Calculated properties

underdense amorphous InGaZnO4 of density 4.75 g/cm³, O atom (bonded to 2 In and 1 Ga; 3.14 Å from the defect) at an O vacancy holding one H (charge +1; as H on metal; the missing O was bonded to 1 In, 1 Ga and 1 Zn; nearest metals Zn at 1.8 Å, Ga at 2.2 Å, In at 2.2 Å, Ga at 3.2 Å and Zn at 3.7 Å) by DFT (r2SCAN) (remark: not checked against measurements; a learned potential made the glass; without the cell's charged background, about 0.2 eV higher per unit of positive charge; with the core hole its sign may differ) => O 1s BE shift (initial state only) vs. mean O BE of the defect-free film 0.07 eV, initial-state O 1s core-level binding energy shift relative to the same atom in the defect-free structure 0.18 eV